{"compound": "an isolated pair of neutral Cd and Cs atoms", "system": "lowest electronic state found", "method": "scalar-relativistic r2SCAN", "highest occupied molecular orbital energy at a separation of 0.35 Å [eV]": -1.70, "highest occupied molecular orbital energy at a separation of 0.4 Å [eV]": -1.96, "highest occupied molecular orbital energy at a separation of 0.45 Å [eV]": -3.73, "highest occupied molecular orbital energy at a separation of 0.5 Å [eV]": -5.20, "highest occupied molecular orbital energy at a separation of 0.6 Å [eV]": -4.50, "highest occupied molecular orbital energy at a separation of 0.7 Å [eV]": -4.47}
{"compound": "isolated system of one neutral sulfur atom and one neutral titanium atom", "system": "lowest-energy electronic state found", "method": "scalar-relativistic r2SCAN", "highest occupied molecular orbital energy at a separation of 0.45 Å [eV]": -3.90, "highest occupied molecular orbital energy at a separation of 0.5 Å [eV]": -4.51, "highest occupied molecular orbital energy at a separation of 0.6 Å [eV]": -5.28, "highest occupied molecular orbital energy at a separation of 0.7 Å [eV]": -5.25, "highest occupied molecular orbital energy at a separation of 0.8 Å [eV]": -4.69, "highest occupied molecular orbital energy at a separation of 0.9 Å [eV]": -3.72}
{"compound": "an isolated pair of neutral Cd and Re atoms", "system": "lowest electronic state found", "method": "scalar-relativistic r2SCAN", "highest occupied molecular orbital energy at a separation of 2.6 Å [eV]": -4.11, "highest occupied molecular orbital energy at a separation of 2.8 Å [eV]": -4.21}
{"compound": "an isolated pair of neutral Xe and Pt atoms", "system": "lowest electronic state found", "method": "scalar-relativistic r2SCAN", "highest occupied molecular orbital energy at a separation of 1.5 Å [eV]": -5.91, "highest occupied molecular orbital energy at a separation of 1.6 Å [eV]": -5.83, "highest occupied molecular orbital energy at a separation of 1.8 Å [eV]": -5.76, "highest occupied molecular orbital energy at a separation of 2 Å [eV]": -5.55, "highest occupied molecular orbital energy at a separation of 2.2 Å [eV]": -5.01, "highest occupied molecular orbital energy at a separation of 2.4 Å [eV]": -4.65}
{"compound": "an isolated pair of neutral H and Fe atoms", "system": "lowest electronic state found", "method": "scalar-relativistic r2SCAN", "highest occupied molecular orbital energy at a separation of 0.25 Å [eV]": -3.52, "highest occupied molecular orbital energy at a separation of 0.3 Å [eV]": -3.53, "highest occupied molecular orbital energy at a separation of 0.35 Å [eV]": -3.47, "highest occupied molecular orbital energy at a separation of 0.4 Å [eV]": -3.37, "highest occupied molecular orbital energy at a separation of 0.45 Å [eV]": -3.25, "highest occupied molecular orbital energy at a separation of 0.5 Å [eV]": -5.18}
{"compound": "an isolated pair of neutral Tc and Cs atoms", "system": "lowest electronic state found", "method": "scalar-relativistic r2SCAN", "highest occupied molecular orbital energy at a separation of 2.4 Å [eV]": -2.75, "highest occupied molecular orbital energy at a separation of 2.6 Å [eV]": -2.30}
{"compound": "an isolated pair of neutral H and C atoms", "system": "lowest electronic state found", "method": "scalar-relativistic r2SCAN", "highest occupied molecular orbital energy at a separation of 0.05 Å [eV]": -9.03, "highest occupied molecular orbital energy at a separation of 0.07 Å [eV]": -9.08, "highest occupied molecular orbital energy at a separation of 0.1 Å [eV]": -9.06, "highest occupied molecular orbital energy at a separation of 0.125 Å [eV]": -8.96, "highest occupied molecular orbital energy at a separation of 0.15 Å [eV]": -8.78, "highest occupied molecular orbital energy at a separation of 0.2 Å [eV]": -8.29}
{"compound": "isolated system of one neutral iron atom and one neutral niobium atom", "system": "lowest-energy electronic state found", "method": "scalar-relativistic r2SCAN", "highest occupied molecular orbital energy at a separation of 0.6 Å [eV]": -2.91, "highest occupied molecular orbital energy at a separation of 0.7 Å [eV]": -3.05, "highest occupied molecular orbital energy at a separation of 0.8 Å [eV]": -3.00, "highest occupied molecular orbital energy at a separation of 0.9 Å [eV]": -3.13, "highest occupied molecular orbital energy at a separation of 1 Å [eV]": -3.26, "highest occupied molecular orbital energy at a separation of 1.1 Å [eV]": -3.32}
{"compound": "isolated system of one neutral tellurium atom and one neutral barium atom", "system": "lowest-energy electronic state found", "method": "scalar-relativistic r2SCAN", "highest occupied molecular orbital energy at a separation of 0.8 Å [eV]": -3.76, "highest occupied molecular orbital energy at a separation of 0.9 Å [eV]": -3.66, "highest occupied molecular orbital energy at a separation of 1 Å [eV]": -3.08, "highest occupied molecular orbital energy at a separation of 1.1 Å [eV]": -2.43, "highest occupied molecular orbital energy at a separation of 1.2 Å [eV]": -2.51, "highest occupied molecular orbital energy at a separation of 1.3 Å [eV]": -2.32}
{"compound": "isolated system of one neutral neon atom and one neutral phosphorus atom", "system": "lowest-energy electronic state found", "method": "scalar-relativistic r2SCAN", "highest occupied molecular orbital energy at a separation of 2.4 Å [eV]": -6.08, "highest occupied molecular orbital energy at a separation of 2.6 Å [eV]": -6.33, "highest occupied molecular orbital energy at a separation of 2.8 Å [eV]": -6.48, "highest occupied molecular orbital energy at a separation of 3 Å [eV]": -6.57}
{"compound": "isolated system of one neutral magnesium atom and one neutral chromium atom", "system": "lowest-energy electronic state found", "method": "scalar-relativistic r2SCAN", "highest occupied molecular orbital energy at a separation of 0.45 Å [eV]": -5.23, "highest occupied molecular orbital energy at a separation of 0.5 Å [eV]": -5.57, "highest occupied molecular orbital energy at a separation of 0.6 Å [eV]": -5.50, "highest occupied molecular orbital energy at a separation of 0.7 Å [eV]": -5.40, "highest occupied molecular orbital energy at a separation of 0.8 Å [eV]": -4.64, "highest occupied molecular orbital energy at a separation of 0.9 Å [eV]": -2.49}
{"compound": "isolated system of one neutral sulfur atom and one neutral scandium atom", "system": "lowest-energy electronic state found", "method": "scalar-relativistic r2SCAN", "highest occupied molecular orbital energy at a separation of 1.6 Å [eV]": -3.73, "highest occupied molecular orbital energy at a separation of 1.8 Å [eV]": -4.01, "highest occupied molecular orbital energy at a separation of 2 Å [eV]": -4.31}
{"compound": "isolated system of one neutral aluminum atom and one neutral zirconium atom", "system": "lowest-energy electronic state found", "method": "scalar-relativistic r2SCAN", "highest occupied molecular orbital energy at a separation of 1.1 Å [eV]": -3.20, "highest occupied molecular orbital energy at a separation of 1.2 Å [eV]": -3.49, "highest occupied molecular orbital energy at a separation of 1.3 Å [eV]": -3.20, "highest occupied molecular orbital energy at a separation of 1.4 Å [eV]": -3.04, "highest occupied molecular orbital energy at a separation of 1.5 Å [eV]": -2.94, "highest occupied molecular orbital energy at a separation of 1.6 Å [eV]": -3.62}
{"compound": "isolated system of one neutral carbon atom and one neutral argon atom", "system": "lowest-energy electronic state found", "method": "scalar-relativistic r2SCAN", "highest occupied molecular orbital energy at a separation of 2.4 Å [eV]": -6.10}
{"compound": "an isolated pair of neutral P and Sb atoms", "system": "lowest electronic state found", "method": "scalar-relativistic r2SCAN", "highest occupied molecular orbital energy at a separation of 2.2 Å [eV]": -6.57}
{"compound": "an isolated pair of neutral Os atoms", "system": "lowest electronic state found", "method": "scalar-relativistic r2SCAN", "highest occupied molecular orbital energy at a separation of 1.6 Å [eV]": -3.55, "highest occupied molecular orbital energy at a separation of 1.8 Å [eV]": -3.82, "highest occupied molecular orbital energy at a separation of 2 Å [eV]": -4.35}
{"compound": "isolated system of one neutral cobalt atom and one neutral niobium atom", "system": "lowest-energy electronic state found", "method": "scalar-relativistic r2SCAN", "highest occupied molecular orbital energy at a separation of 0.25 Å [eV]": -4.63, "highest occupied molecular orbital energy at a separation of 0.3 Å [eV]": -6.11, "highest occupied molecular orbital energy at a separation of 0.35 Å [eV]": -7.10, "highest occupied molecular orbital energy at a separation of 0.4 Å [eV]": -6.02, "highest occupied molecular orbital energy at a separation of 0.45 Å [eV]": -4.50, "highest occupied molecular orbital energy at a separation of 0.5 Å [eV]": -3.22}
{"compound": "isolated system of one neutral carbon atom and one neutral phosphorus atom", "system": "lowest-energy electronic state found", "method": "scalar-relativistic r2SCAN", "highest occupied molecular orbital energy at a separation of 1.3 Å [eV]": -8.10, "highest occupied molecular orbital energy at a separation of 1.4 Å [eV]": -7.84}
{"compound": "an isolated pair of neutral Rb and Tc atoms", "system": "lowest electronic state found", "method": "scalar-relativistic r2SCAN", "highest occupied molecular orbital energy at a separation of 2.4 Å [eV]": -3.09, "highest occupied molecular orbital energy at a separation of 2.6 Å [eV]": -3.07, "highest occupied molecular orbital energy at a separation of 2.8 Å [eV]": -2.87}
{"compound": "isolated system of one neutral selenium atom and one neutral tin atom", "system": "lowest-energy electronic state found", "method": "scalar-relativistic r2SCAN", "highest occupied molecular orbital energy at a separation of 0.3 Å [eV]": -2.68, "highest occupied molecular orbital energy at a separation of 0.35 Å [eV]": -3.51, "highest occupied molecular orbital energy at a separation of 0.4 Å [eV]": -2.12, "highest occupied molecular orbital energy at a separation of 0.45 Å [eV]": -2.24, "highest occupied molecular orbital energy at a separation of 0.5 Å [eV]": -3.60, "highest occupied molecular orbital energy at a separation of 0.6 Å [eV]": -2.91}
{"compound": "an isolated pair of neutral Y and Sb atoms", "system": "lowest electronic state found", "method": "scalar-relativistic r2SCAN", "highest occupied molecular orbital energy at a separation of 2.2 Å [eV]": -4.16, "highest occupied molecular orbital energy at a separation of 2.4 Å [eV]": -4.41}
{"compound": "isolated system of one neutral nickel atom and one neutral strontium atom", "system": "lowest-energy electronic state found", "method": "scalar-relativistic r2SCAN", "highest occupied molecular orbital energy at a separation of 2 Å [eV]": -3.53}
{"compound": "isolated system of one neutral zinc atom and one neutral technetium atom", "system": "lowest-energy electronic state found", "method": "scalar-relativistic r2SCAN", "highest occupied molecular orbital energy at a separation of 0.7 Å [eV]": -3.97, "highest occupied molecular orbital energy at a separation of 0.8 Å [eV]": -4.00, "highest occupied molecular orbital energy at a separation of 0.9 Å [eV]": -4.07, "highest occupied molecular orbital energy at a separation of 1 Å [eV]": -4.20, "highest occupied molecular orbital energy at a separation of 1.1 Å [eV]": -4.35, "highest occupied molecular orbital energy at a separation of 1.2 Å [eV]": -4.61}
{"compound": "isolated system of one neutral lithium atom and one neutral palladium atom", "system": "lowest-energy electronic state found", "method": "scalar-relativistic r2SCAN", "highest occupied molecular orbital energy at a separation of 0.1 Å [eV]": -3.16, "highest occupied molecular orbital energy at a separation of 0.125 Å [eV]": -3.17, "highest occupied molecular orbital energy at a separation of 0.15 Å [eV]": -3.17, "highest occupied molecular orbital energy at a separation of 0.2 Å [eV]": -3.19, "highest occupied molecular orbital energy at a separation of 0.25 Å [eV]": -3.28, "highest occupied molecular orbital energy at a separation of 0.3 Å [eV]": -3.39}